DFT results

We ran WC on Na2YSbO4 (space group P2/m) and found that its mh* (harmonic average over directions) is 0.978 m₀. We ran SCAN+rVV10 on CaGe4O9 (space group C2) (remark: doubtful) and found that its mh* (harmonic average over directions) is 4.666 m₀. We ran r2SCAN meta-GGA on BiPS2I2 (space group Pm) (remark: doubtful) and found that its mh* (harmonic average over directions) is 0.824 m₀. When rubidium cadmium iridium bromide (RbCdIrBr6) (space group P312) is calculated with r2SCAN meta-GGA (remark: doubtful), the mh* (harmonic average over directions) is 2.608 m₀. We ran optPBE-vdW on BiSb5O8S (space group P1) and found that its mh* (harmonic average over directions) is 1.255 m₀. When SrCaSn2TeS3 (space group Pm) is calculated with r2SCAN meta-GGA, the mh* (harmonic average over directions) is 0.501 m₀, the highest zone-center phonon frequency of the computed cell is 257.6 cm-1 and the formation energy referenced to the P2/m phases of SrCaSn2Te4 and SrCaSn2S4 is 23.91 meV per atom. When BeZn3S2Se2 (space group R3m) is calculated with r2SCAN meta-GGA, the mh* (harmonic average over directions) is 0.409 m₀. We ran optPBE-vdW on InAlBP3 (space group Pmn21) and found that its mh* (harmonic average over directions) is 0.265 m₀. We ran TM on Mg2Ge4Te2SSe3 (space group Cm) and found that its mh* (harmonic average over directions) is 0.427 m₀. We ran r2SCAN meta-GGA on Cs2SrMnI2Br4 (space group I4/mmm) and found that its mh* (harmonic average over directions) is 0.897 m₀, its highest zone-center phonon frequency of the computed cell is 162.8 cm-1 and its largest on-site spin moment is 4.601 μB. When NaPtO6I (space group P312) is calculated with GGA-PBEsol, the mh* (harmonic average over directions) is 2.936 m₀, the polycrystalline shear modulus in the Voigt-Reuss-Hill approximation is 32.22 GPa, the Young's modulus (Voigt–Reuss–Hill average) is 82.37 GPa, the second-order elastic constant C11 is 209.6 GPa and the second-order elastic constant C12 is 99.96 GPa. We ran mBEEF on lithium scandium selenide (LiScSe2) (space group R-3m) and found that its mh* (harmonic average over directions) is 0.459 m₀. We ran r2SCAN meta-GGA on HfSnPtSe6 (space group Cm) and found that its mh* (harmonic average over directions) is 0.536 m₀. We ran DFT-LDA on magnesium scandium aluminum sulfide (MgScAlS4) (space group Imma) and found that its mh* (harmonic average over directions) is 0.583 m₀. When CaAlSbO (space group P63mc) is calculated with r2SCAN meta-GGA, the mh* (harmonic average over directions) is 0.299 m₀. When sodium molybdenum aluminum fluoride (NaMoAl2F6) (space group Fm-3m) is calculated with r²SCAN+rVV10 (remark: doubtful), the mh* (harmonic average over directions) is 7.064 m₀. We ran GGA-PBEsol on beryllium zinc telluride (BeZnTe2) (space group I-42d) and found that its mh* (harmonic average over directions) is 0.255 m₀, its polycrystalline shear modulus in the Voigt-Reuss-Hill approximation is 31.39 GPa, its Young's modulus (Voigt–Reuss–Hill average) is 79.17 GPa, its structural energy difference relative to the P-4m2 form is -12.73 meV per atom and its ν (Hill average) is 0.261. We ran GGA-PBEsol on lutetium gallium aluminum oxide (LuGaAl2O6) (space group R3m) and found that its mh* (harmonic average over directions) is 0.923 m₀, its polycrystalline shear modulus in the Voigt-Reuss-Hill approximation is 80.89 GPa, its Young's modulus (Voigt–Reuss–Hill average) is 213.7 GPa, its second-order elastic constant C11 is 293.5 GPa and its second-order elastic constant C12 is 183.2 GPa. When SiBiSe3 (space group R-3) is calculated with r²SCAN+D3(BJ), the mh* (harmonic average over directions) is 0.510 m₀. We ran DFT-LDA on Hf2GeS4Se2 (space group Cm) (remark: doubtful: the gap is so narrow that the bands may be inverted) and found that its mh* (harmonic average over directions) is 0.348 m₀. We ran rVV10 on AlAsGeSe (space group P3m1) and found that its mh* (harmonic average over directions) is 0.238 m₀, its polycrystalline shear modulus in the Voigt-Reuss-Hill approximation is 19.34 GPa, its Young's modulus (Voigt–Reuss–Hill average) is 48.55 GPa, its second-order elastic constant C11 is 99.90 GPa and its second-order elastic constant C12 is 23.66 GPa. When BaSr3S4 (space group Cmmm) is calculated with r2SCAN meta-GGA, the mh* (harmonic average over directions) is 0.583 m₀. When KNaLiVTe4 (space group I-4) is calculated with r²SCAN+D3(BJ), the mh* (harmonic average over directions) is 0.773 m₀. When rubidium tellurate (space group I4/mmm) is calculated with r2SCAN meta-GGA, the mh* (harmonic average over directions) is 2.377 m₀. We ran HLE16 on Na3TaSSe3 (space group R3m) (remark: doubtful) and found that its mh* (harmonic average over directions) is 6.523 m₀. We ran DFT-LDA on yttrium orthoniobate (space group P2/c) and found that its mh* (harmonic average over directions) is 1.733 m₀. When Cs2Ge2BrCl5 (space group Cm) is calculated with GGA-PBEsol, the mh* (harmonic average over directions) is 0.800 m₀. We ran AM05 on RbKSb2F8 (space group C2) (remark: doubtful) and found that its mh* (harmonic average over directions) is 4.981 m₀. When LiGaSe2 (space group P-4m2) is calculated with HSE06 hybrid DFT (remark: doubtful), the mh* (harmonic average over directions) is 0.517 m₀. When Hf3S4Se2 (space group P3m1) is calculated with rev-vdW-DF2, the mh* (harmonic average over directions) is 0.320 m₀. We ran AM05 on Ba3La4Se9 (space group R3) (remark: doubtful) and found that its mh* (harmonic average over directions) is 2.101 m₀. We ran GGA-PBEsol on Al4Ga2SbAs5 (space group R3) and found that its mh* (harmonic average over directions) is 0.184 m₀, its polycrystalline shear modulus in the Voigt-Reuss-Hill approximation is 37.02 GPa, its Young's modulus (Voigt–Reuss–Hill average) is 93.79 GPa, its second-order elastic constant C11 is 120.9 GPa, its second-order elastic constant C12 is 45.16 GPa and its second-order elastic constant C13 is 32.05 GPa.